{"compound": "Zr2TiTe6", "space_group": "C2/m", "system": "sheet, 2 layers", "method": "HSE06+D3(BJ)", "theoretical band-gap energy [eV]": 0.00}
{"compound": "C3 Hg1 K1 N3 S3", "space_group": "P21/m", "system": "B dopant on a C site (site 3 of 3), sublattice concentration 1/12", "method": "r2SCANh", "theoretical largest Eg near the Fermi energy [eV]": 1.557, "theoretical electronic gap between occupied and empty levels [eV]": 1.331, "total magnetization of the cell [μ_B]": 1, "largest local spin magnetic moment μ_spin [μ_B]": 0.375}
{"compound": "As1 Fe2 P1 Sr1", "space_group": "I4mm", "system": "Pb dopant on an As site, sublattice concentration 1/5", "method": "LDA", "remark": "doubtful: it includes the strain energy of another functional's geometry", "substitution energy E_sub [eV]": 2.41}
{"compound": "Rb1 S4 Tl1 Y2", "space_group": "P-6m2", "system": "(11-20) surface plane, 6.0-Å-thick slab", "method": "HISS", "remark": "doubtful: it includes the strain energy of another functional's geometry", "surface energy σ [J/m^2]": 0.72}
{"compound": "Ga2 La1 Ni2 Sc1", "space_group": "P-3m1", "system": "(10-10) surface plane, 11.0-Å-thick slab", "method": "r2SCAN", "surface energy σ [J/m^2]": 1.70}
{"compound": "Mn1 Ni5", "space_group": "Cmmm", "system": "(0 1 0) surface plane, 20.9-Å-thick slab", "method": "PBEsol", "magnetic moment [μB per atom]": 0.96}
{"compound": "I2 Se2 Zr1", "space_group": "P-1", "method": "r2SCAN+D3(BJ)", "directional harmonic mean hole mass ⟨1/mh*⟩⁻¹ [m₀]": 1.068}
{"compound": "Cu4 Pt1", "space_group": "I4/m", "system": "(0 0 1) surface plane, 7.4-Å-thick slab", "method": "optB88-vdW", "mean density of states in a window of roughly ±0.2 eV centred on EF [states/eV per atom]": 0.310}
{"compound": "Ba1 K1 Sb1", "space_group": "P63/mmc", "system": "(11-20) surface plane, 6.0-Å-thick slab", "method": "PBEsol", "ionization potential [eV]": 2.42}
{"compound": "ZnVAlO4", "space_group": "Imma", "method": "LDA", "mean density of states in a window of roughly ±0.4 eV centred on EF [states/eV per atom]": 0.374, "DOS spin polarization near EF [%]": 98.88, "largest local spin magnetic moment μ_spin [μ_B]": 1.781}
{"compound": "Al2 La1 Pt1 Rh1", "space_group": "P4/nmm", "system": "(1 0 0) surface plane, 6.5-Å-thick slab", "method": "PBEsol", "surface energy σ [J/m^2]": 1.55}
{"compound": "Cd4 Po2 S1 Se1", "space_group": "I-4", "method": "PET-MAD-S 1.6 (machine-learned potential)", "cell volume per atom [Å^3/atom]": 32.1}
{"compound": "filled skutterudite LaRu4As12", "system": "Ir dopant on a Ru site, sublattice concentration 1/8", "method": "PBEsol", "substitution energy E_sub [eV]": -0.76}
{"compound": "Co2 Ge2 La2 N1", "space_group": "C2/m", "system": "(0 1 0) surface plane, 7.9-Å-thick slab", "method": "vdW-DF3-opt2", "work function Φ [eV]": 3.97}
{"compound": "BaCrO4", "space_group": "I41/amd", "system": "(110) surface, 8.3 Å film", "method": "HSE06", "surface energy σ [J/m^2]": 0.33}
{"compound": "As2 Cu1 Lu1", "space_group": "P4/nmm", "method": "PBEsol", "mean density of states in a window of roughly ±0.4 eV centred on EF [states/eV per atom]": 0.248}
{"compound": "Al1 In2 Ir2 Ni1 Ti3", "space_group": "Amm2", "method": "r2SCAN+rVV10", "theoretical band-gap energy [eV]": 0.00}
{"compound": "As1 B1 Ba1 Ir2", "space_group": "I4mm", "system": "(1 0 0) surface plane, 11.9-Å-thick slab", "method": "PET-OMAD-S (machine-learned potential)", "surface energy σ [J/m^2]": 1.30}
{"compound": "gallium niobate (GaNbO4)", "space_group": "I41md", "system": "(1 1 0) surface plane, 9.3-Å-thick slab", "method": "HSE06", "surface energy σ [J/m^2]": 0.79}
{"compound": "Ag8 Al3", "space_group": "C2/m", "method": "HSE06", "theoretical band-gap energy [eV]": 0.00}
{"compound": "PdS", "space_group": "P63/mmc", "system": "(11-20) surface, 10.8 Å film", "method": "BLYP", "mean density of states in a window of roughly ±0.2 eV centred on EF [states/eV per atom]": 0.523}
{"compound": "Ca2GaAl", "space_group": "Cmcm", "system": "In substituting for Al, 1 in 8", "method": "PET-OMat-S (machine-learned potential)", "substitution energy E_sub [eV]": -0.19}
{"compound": "germanium disulfide (GeS2)", "space_group": "I-42d", "system": "In dopant on a Ge site, sublattice concentration 1/16", "method": "MS-PBEl", "remark": "doubtful: it includes the strain energy of another functional's geometry", "substitution energy E_sub [eV]": 1.18}
{"compound": "Au1 Ba1 Sn1", "space_group": "P63/mmc", "method": "MACE-MPA-0 (machine-learned potential)", "C44 [GPa]": 19.65, "Poisson's ratio (Hill)": 0.287, "longitudinal wave speed cL in a polycrystal [km s⁻¹]": 2.684, "isotropic aggregate VS [km s⁻¹]": 1.468, "Debye temperature derived from elastic moduli [K]": 152.2}